Yb4Rh7Sb6 in #229, substitutional Pb on the Sb site (Pb_Sb), substitution level 1/24 by MACE-MPA-0 (machine-learned potential) -> substitution energy E_sub 1.11 eV
Sr5Ir3O12 in #189, substitutional Mo on the Ir site (Mo_Ir), substitution level 1/6 by DFT (r2SCAN) (remark: doubtful: the cells may be in different spin or electronic states, so their differences needn't come from the stated change) -> substitution energy E_sub -5.12 eV
SrCa3Pt8 in Cm, La substituting for Ca (next to 1 Ca, 12 Pt and 3 Sr), 1 in 9 by PET-OMat-S (machine-learned potential) -> substitution energy E_sub -0.46 eV
rocksalt yttrium(III) nitride, substitutional Ce on the Y site (Ce_Y), substitution level 1/16 by hybrid DFT (HSE06) (remark: doubtful: it includes the strain energy of another functional's geometry) -> substitution energy E_sub 0.24 eV